DFT results

Compound & Symmetry & System & Functional & Result \\
\hline
PbAgO2 & P4/mmm & - & HSE & density of states within about 0.2 eV of the Fermi level 0.151 states/eV per atom; mean Fermi velocity 8.951 10⁵ m/s; shear modulus (Hill average) 41.40 GPa; Young's modulus (Hill average) 110.0 GPa; elastic constant C11 253.3 GPa; elastic constant C12 110.1 GPa \\
FeTi2 & Cmcm, No. 63 & - & HSE & density of states within about 0.2 eV of the Fermi level 0.482 states/eV per atom \\
MgSnTe2 & R-3m & at 1.5 GPa & rSCAN & density of states within about 0.2 eV of the Fermi level 0.020 states/eV per atom \\
YZn2Si & Amm2 & - & HSE & density of states within about 0.2 eV of the Fermi level 0.260 states/eV per atom \\